At the DFT (LDA) level, a neutral Ti-on-Cu antisite defect (Ti(Cu)) (12-fold site) in Ti₃Cu₄Si₂ in P6̄2m, No. 189 (27-site supercell, all Δμ = 0 relative to the elemental phases) (remark: doubtful: it includes the strain energy of another functional's geometry) shows a ΔE_f of 0.40 eV.
At the DFT-PBEsol level, InAlSb₂ in P4̄m2, No. 115 shows a calculated largest energy gap near the Fermi level of 0.486 eV and a calculated electronic gap between occupied and empty levels of 0.486 eV.